When a neutral silicon monovacancy in β-SiZr (24-atom cell, Si-rich growth conditions) is calculated with revPBE (remark: doubtful: it includes the strain energy of another functional's geometry), the formation energy is 2.64 eV.